Computed values

When N1 Ti3 (R-3c) is calculated with PBEsol, the elastic constant C33 is 290.6 GPa, the elastic constant C44 is 88.81 GPa, the Poisson's ratio (Hill average) is 0.281, the longitudinal speed of sound in a polycrystal is 7.598 km/s, the transverse speed of sound in a polycrystal is 4.190 km/s and the elastic Debye temperature is 584.9 K.
When the Al1 In2 P3(010) surface (Cm) (18.3 Å film) is calculated with PBEsol+D3(BJ), the ionization potential is 5.3 eV.
When Nb substituting for Cr in V7Cr (I4/mmm) (1 in 4) is calculated with r2SCAN, the density of states within about 0.4 eV of the Fermi level is 1.493 states/eV per atom.
We ran MACE-MPA-0 (machine-learned potential) on Ba3In2Bi4 (C2/m) and found that its formation energy is -0.6 eV per atom.